We ran LAK with a full core hole on r2SCAN geometries on an O atom (neighbours Zn at 1.95 Å (which has 5 O), In at 2.07 Å (5 O), In at 2.08 Å (6 O)) in non-crystalline InGaZnO$_{4}$ (undefected host, quenched structure no. 7, broadening width 1 eV, energies corrected to reproduce the experimental peak in ZnO) (remark: such values missed their lab check; a learned potential made the glass) and found that its oxygen K-edge absorption peak energy (5th of 5 peaks) is 546.9 eV.